[r²SCAN] tetragonal BaV2P2 (I4/mmm) (remark: metallic, and in good metals electrons carry most of the heat): Wiedemann–Franz electronic thermal conductivity at 300 K = 15 W m⁻¹ K⁻¹, B/G = 1.67, compressional wave velocity = 5.16 km s⁻¹, transverse elastic wave velocity v_t = 2.98 km s⁻¹, average sound speed v_avg = 3.31 km s⁻¹, T_D = 361 K, minimum lattice thermal conductivity = 0.83 W m⁻¹ K⁻¹
[r²SCAN+rVV10] C6H6KNaO7 (P-1): Na quadrupolar coupling magnitude = 1.75 MHz, highest nuclear quadrupole resonance frequency of sodium = 0.941 MHz
[r²SCAN] monoclinic KNa4H5 (C2/m): average K Bader charge = 0.75 e, average Na Bader charge = 0.83 e, average H Bader charge = -0.82 e
[r²SCAN] hexagonal Ho5NiPb3 (P63/mcm): number of 5d electrons per holmium atom in filled states = 2.0, Ho 5d-band center vs. E_F (occupied states) = -2.03 eV, number of 3d electrons per nickel atom in filled states = 8.9, Ni 3d-band center vs. E_F (occupied states) = -2.11 eV, number of 6s electrons per lead atom in filled states = 1.5, Pb 6s-band center vs. E_F (occupied states) = -8.98 eV
[r²SCAN+rVV10 shifted to the HSE06 gap] monoclinic potassium hexabromohafnate (P21/c): energy at which direct absorption first reaches 1 per micrometre = 4.61 eV, calculated energy difference ΔE (absorption onset minus band gap) = 0.08 eV, energy at which direct absorption first reaches 10 per micrometre = 4.71 eV, α_dir(589 nm) = 0.00 per μm, limiting efficiency of a 0.5-micrometre-thick solar cell based on the direct absorption spectrum = 0.0 %
[r²SCAN] hexagonal La2Ga3Al3 (P-6m2): average atomic basin volume of lanthanum from Bader analysis = 23.8 Å³, average atomic basin volume of gallium from Bader analysis = 23.5 Å³, average atomic basin volume of aluminum from Bader analysis = 19.0 Å³
[r²SCAN] CaMg2Au2In2 (R-3m): optical reflectivity R at 450 nm = 50 %, optical reflectivity R at 550 nm = 44 %, optical reflectivity R at 633 nm = 61 %, optical reflectivity R at 650 nm = 64 %
[r²SCAN] triclinic MnAu8Al2 (P-1): DOS at the Fermi level = 0.26 per eV per atom
[r²SCAN + SOC] YWN3 (Cmcm): valence-band spin splitting Δ_v = 0.00 meV, α (VB spin splitting) = 0.00 eV Å, conduction-band spin splitting = 0.00 meV, SOC-induced spin-splitting parameter α (conduction band) = 0.00 eV Å
[r²SCAN] tetragonal SrCu4Si2 (I4/mcm): imaginary part of the interband dielectric function at 3 eV = 15, imaginary part of the interband dielectric function at 5 eV = 6.2
[r²SCAN] In2Ga2Al (P4/mbm): average volume per atom = 21.5 Å^3/atom
[r²SCAN + SOC] C6H8Cl2F3N3 (Cmcm): r2SCAN band gap with spin-orbit coupling = 2.87 eV
[r²SCAN] tetragonal V4WIr5 (P4/mmm): lightness (L*) = 82, a* = -1, CIE 1976 b* coordinate = -3, metric chroma C*_ab = 3
[r²SCAN] tetragonal LaPtGeSi2 (I4mm): imaginary part of the interband dielectric function at 0.5 eV = 30, imaginary part of the interband dielectric function at 0.75 eV = 36, imaginary part of the interband dielectric function at 1 eV = 22, imaginary part of the interband dielectric function at 1.25 eV = 20, imaginary part of the interband dielectric function at 1.5 eV = 24, imaginary part of the interband dielectric function at 2 eV = 24
[HSE06] cubic BiMn3O8 (P4332): magnitude of the largest Mn magnetic moment within atomic spheres = 2.61 μ_B, magnitude of the largest O magnetic moment within atomic spheres = 0.13 μ_B
[r²SCAN] cubic Zr3Cu3C (Fd-3m): number of 4d electrons per zirconium atom in filled states = 3.0, Zr 4d-band center vs. E_F (occupied states) = -2.40 eV, number of 3d electrons per copper atom in filled states = 9.7, Cu 3d-band center vs. E_F (occupied states) = -3.16 eV, number of 2p electrons per carbon atom in filled states = 3.3, C 2p-band center vs. E_F (occupied states) = -3.42 eV